Calculated properties

When Pd substituting for Ag in Ca2AgSi3 (Fmmm) (1 in 4) is calculated with LAK, the DOS within ~0.4 eV of E_F is 0.205 states/eV per atom. We ran r2SCAN+SOC on trigonal HfTa₃Nb₂N₆ (P3m1) and found that its DOS within ~0.4 eV of E_F is 0.205 states/eV per atom. We ran HISS on the point defect Ir_{Mn} (next to 3 Al and 9 Mn) in γ2-Mn₅Al₈ (R3m) (1 of 10 replaced) and found that its DOS within ~0.4 eV of E_F is 0.295 states/eV per atom, its spin polarization near the Fermi level is -3.99 %, its cell spin magnetic moment is 36.12 μB and its largest single-site spin moment (m_max) is 4.267 μB. When the neutral point defect v_{Nb} (next to 12 Co, 1 Mo and 3 Nb) in trigonal Nb₃MoCo₈ (P3m1) (36-atom host supercell) is calculated with HSEsol, the DOS within ~0.4 eV of E_F is 0.530 states/eV per atom, the spin polarization near the Fermi level is -7.76 %, the cell spin magnetic moment is 51.78 μB and the largest single-site spin moment (m_max) is 2.170 μB. We ran r²SCAN on monoclinic ordered Rb₄PtAs₀.₅P₁.₅ (Cm) and found that its DOS within ~0.4 eV of E_F is 0.704 states/eV per atom and its mixing energy relative to Rb₄PtAs₂ and Rb₄PtP₂ in the R3̄m structure is -0.167 meV/atom. When the neutral point defect v_{Ge} (8-fold site) in tetragonal CaZn₄Ge₃ (P4/mmm) (32-atom host supercell) is calculated with r2SCAN+D3(BJ) (remark: doubtful), the DOS within ~0.4 eV of E_F is 0.227 states/eV per atom. When Co substituting for Cu (site 1 of 2) in YBCO-124 (Ba2YCu4O8) (25% Co) is calculated with AM05, the DOS within ~0.4 eV of E_F is 0.374 states/eV per atom and the spin polarization near the Fermi level is -40.16 %. When the neutral point defect Nᵢ in cubic MgHfPtZn (F4̄3m) (32-atom host supercell) is calculated with GGA-PBEsol, the DOS within ~0.4 eV of E_F is 0.354 states/eV per atom. When Pb substituting for Al in BaMgPdAl (R3m) (1 in 8) is calculated with GGA-PBEsol, the DOS within ~0.4 eV of E_F is 0.730 states/eV per atom. When the neutral point defect W_{Ta} (3-fold site) in rhombohedral Ta₂NbWC₃ (R3m) (28-atom host supercell) is calculated with HISS, the DOS within ~0.4 eV of E_F is 0.301 states/eV per atom. We ran MS0 on 1T-HfTe₂ (P3̄m1) (remark: doubtful) and found that its DOS within ~0.4 eV of E_F is 0.225 states/eV per atom. When infinite-layer LaNiO₂ is calculated with HSE, the DOS within ~0.4 eV of E_F is 0.059 states/eV per atom, the spin polarization near the Fermi level is 56.94 % and the largest single-site spin moment (m_max) is 1.018 μB. When Ga substituting for W in WRh3 (P63/mmc) (25% Ga) is calculated with LDA, the DOS within ~0.4 eV of E_F is 0.740 states/eV per atom. When the neutral point defect Oᵢ in orthorhombic Mg₂FeO₄ (Fddd) (28-atom host supercell) is calculated with AM05+U, the DOS within ~0.4 eV of E_F is 0.376 states/eV per atom, the spin polarization near the Fermi level is 95.35 %, the cell spin magnetic moment is 16 μB and the largest single-site spin moment (m_max) is 4.020 μB. We ran r²SCAN on the point defect Li_{Nb} in cubic Nb₃Te (Pm3̄n) (Li doping level: 16.7%) and found that its DOS within ~0.4 eV of E_F is 0.626 states/eV per atom. When cubic ScZrZn₂ (Fm3̄m) is calculated with GGA-PBEsol, the DOS within ~0.4 eV of E_F is 0.834 states/eV per atom. We ran r²SCAN on the neutral point defect Heᵢ in tetragonal YRuGa₅ (P4/mmm) (28-atom host supercell) and found that its DOS within ~0.4 eV of E_F is 0.310 states/eV per atom. When monoclinic PdCo₇Si₂Ge₂ (Pm) is calculated with r²SCAN, the DOS within ~0.4 eV of E_F is 0.619 states/eV per atom, the spin polarization near the Fermi level is -41.04 % and the largest single-site spin moment (m_max) is 1.280 μB. We ran MVS on orthorhombic HfZr₂Ru₃Ge₂Si (Amm2) and found that its DOS within ~0.4 eV of E_F is 0.431 states/eV per atom. When monoclinic Ge₅Si₂C (Pm) is calculated with GGA-PBEsol, the DOS within ~0.4 eV of E_F is 0.132 states/eV per atom. We ran GGA-PBEsol on the point defect In_{Au} (site 2 of 3) in orthorhombic Ca₂Au₄AgAl₃ (C222) (1 of 12 replaced) and found that its DOS within ~0.4 eV of E_F is 0.418 states/eV per atom. We ran GGA-PBEsol on Cd substituting for Cu in MnCo2CuN (P2/m) (1 in 6) and found that its DOS within ~0.4 eV of E_F is 0.926 states/eV per atom, its spin polarization near the Fermi level is -22.81 %, its cell spin magnetic moment is 24.85 μB and its largest single-site spin moment (m_max) is 2.236 μB. We ran BEEF-vdW on rhombohedral Hf₅Ga₂N₃ (R3̄m) and found that its DOS within ~0.4 eV of E_F is 0.333 states/eV per atom. When a neutral Hf vacancy in Hf2TaGe6 (C222) (36-atom cell) is calculated with optPBE-vdW, the DOS within ~0.4 eV of E_F is 0.353 states/eV per atom. When tetragonal TiCu₄ZnAl₂ (P4/mmm) is calculated with GGA-PBEsol, the DOS within ~0.4 eV of E_F is 0.402 states/eV per atom. We ran r2SCAN-L on the point defect Na_{Ca} in trigonal ordered Sr₀.₅Ca₀.₅Si₂ (P3̄m1) (1 of 4 replaced) and found that its DOS within ~0.4 eV of E_F is 0.162 states/eV per atom. When TiMoAuAl (Pmmm) is calculated with r²SCAN, the DOS within ~0.4 eV of E_F is 0.599 states/eV per atom. When Ge substituting for Si in Fe2Al3Si (Fd-3m) (1 in 4) is calculated with r2SCAN+rVV10, the DOS within ~0.4 eV of E_F is 0.539 states/eV per atom. When the point defect Zr_{Ti} (site 1 of 5) in tetragonal Ti₅Ta₃N₄ (P4mm) (1 of 20 replaced) is calculated with r²SCAN, the DOS within ~0.4 eV of E_F is 0.646 states/eV per atom. When orthorhombic Sc₃InO₂ (Pmmn) is calculated with r²SCAN, the DOS within ~0.4 eV of E_F is 0.337 states/eV per atom. We ran SOGGA on tetragonal La₄PdNi (P4/mcc) and found that its DOS within ~0.4 eV of E_F is 1.156 states/eV per atom. We ran r²SCAN on the point defect Ta_{Pt} in L12 CrPt₃ (Pm3̄m) (1 of 24 replaced) and found that its DOS within ~0.4 eV of E_F is 0.950 states/eV per atom, its spin polarization near the Fermi level is 52.24 %, its cell spin magnetic moment is 25.83 μB and its largest single-site spin moment (m_max) is 3.286 μB.